1. C4N4Nb5Zr3 (space group P1), neutral missing N atom (V(N)) (site 1 of 4), calculated in a cell of 32 atoms: HSE06 hybrid DFT DOS within ~0.4 eV of E_F 0.251 states/eV per atom
2. O5Sc2Zn2(10-10) surface (space group P-3m1), film thickness 8.3 Å: optPBE-vdW theoretical minimum vertical band gap 1.992 eV
3. Ag4SiGeSe2Te4 (space group Cm): LC-ωPBE theoretical bandgap 5.3 eV
4. chalcopyrite CuGaSe2, Na substitutional on Cu (Na(Cu)), 1/8 substitution: r2SCAN meta-GGA lattice constant a 5.673 angstrom, lattice constant c 11.12 angstrom, average distance from the dopant site to its 4 nearest neighbors 2.655 angstrom, relative change in volume per atom 2.497 %
5. FePdSb4(001) surface (space group P2_1/c), film thickness 6.4 Å: DFT (PBEsol) DOS within ~0.2 eV of E_F 0.629 states/eV per atom, spin polarization around the Fermi energy -16.62 %, highest spin magnetic moment among all atomic sites 1.194 μB
6. Ga4NP3 (space group P3m1), neutral P-on-Ga antisite defect (P(Ga)) (site 2 of 4), calculated in a cell of 32 atoms: r2SCAN meta-GGA theoretical E_LUMO − E_HOMO 0.000 eV
7. CoFe2Ni4 (space group I4/mmm): DFT (PBEsol) (remark: without LO-TO splitting) highest optical phonon frequency at Γ 306 1/cm
8. CsF6FeGa(11-20) surface (space group P312), film thickness 10.8 Å: HISS conduction band minimum below the vacuum level 2.1 eV
9. InLa4Zn2(10-11) surface (space group R-3m), film thickness 8.9 Å: HSE06 hybrid DFT DOS within ~0.2 eV of E_F 0.613 states/eV per atom
10. SrAg4In8 (space group C2/m), neutral H interstitial, 26-atom cell: DFT (PBEsol) DOS within ~0.4 eV of E_F 0.316 states/eV per atom
11. ordered In0.4Al0.6P0.4As0.6 (space group Cm), Si substitutional on P (Si(P)) (next to 4 Al), 1/6 substitution: r2SCAN meta-GGA (remark: doubtful) substitutional energy 2.3 eV
12. Ti2Co3NiGe4 (space group C222): r2SCAN meta-GGA DOS within ~0.4 eV of E_F 0.743 states/eV per atom
13. ilmenite-type O3SiZn(11-20) surface (space group R-3), film thickness 7.1 Å: DFT-LDA (remark: doubtful: it includes the strain energy of another functional's geometry) γ_surf 1.5 J m-2
14. CaPd2Sn (space group P6_3/mmc), neutral missing Ca atom (V(Ca)), calculated in a cell of 32 atoms: HSE06 hybrid DFT DOS within ~0.4 eV of E_F 0.406 states/eV per atom
15. Ta4V9 (space group R-3m), Cr substitutional on vanadium (Cr(V)) (6-fold site), 1/36 substitution: SevenNet-0 (machine-learned potential) substitutional energy -0.2 eV
16. FrGaS2(001) surface (space group C2/c), film thickness 10.9 Å: HSE06 hybrid DFT theoretical bandgap 3.6 eV
17. CsRbCd8P4Bi2 (space group C2/m): r2SCAN meta-GGA (remark: doubtful: it includes the strain energy of another functional's geometry) ΔH_mix relative to RbCd4P2Bi (R-3m) and CsCd4P2Bi (R-3m) 1.916 meV per atom
18. BaCo2Si2(101) surface (space group I4/mmm), film thickness 11.1 Å: DFT-LDA E_vac − E_F 4.3 eV
19. Al4Ca2CuPd (space group Amm2): DFT (PBEsol) heat of formation -0.5 eV/atom
20. Ca4In2Ga2PN3 (space group I4mm): r2SCAN meta-GGA heat of formation -0.7 eV/atom
21. As2CoO6(11-20) surface (space group P-31m), film thickness 7.2 Å: PBEsol+DMFT (remark: not the ground state) largest local d moment surviving at long times in the paramagnet 2.921 μB, largest instantaneous d-electron local moment 2.938 μB
22. RbNaTlBi, (11-20) film, about 11 Å thick (on the ordered crystal's own axes), with In for the outermost Na: DFT-LDA ionisation energy 3.7 eV
23. VRu3 (space group P63/mmc): mBEEF theoretical bandgap 0.0 eV
24. phi-AgIn2, Ir substitutional on In (Ir(In)), 1/16 substitution: r2SCAN meta-GGA substitutional energy 0.6 eV